Computed values

HSE06+D3(BJ) predicts that monoclinic arsenic telluride has a calculated largest Eg near the Fermi energy of 0.723 eV and a calculated energy of the lowest unoccupied state relative to the highest occupied state of 0.723 eV. Measurements on it find a band gap of 1.0 eV (298 K).